Compound	Space group	Method	Remark	Result
triclinic CuO14S2ScTe2Y	P1	r2SCAN	doubtful	conduction-band effective mass 4.45 m₀
monoclinic AgAu5Mn2Pd3	Cm	r2SCAN	-	DOS within ~0.4 eV of EF 0.338 states/eV per atom; spin polarization near the Fermi level -17.71 %; highest spin moment of any atom 4.367 Bohr magnetons; Mn2Pd3Au6–Mn2Pd3Ag6 mixing energy (C2/m endmembers as reference) -15.28 meV/atom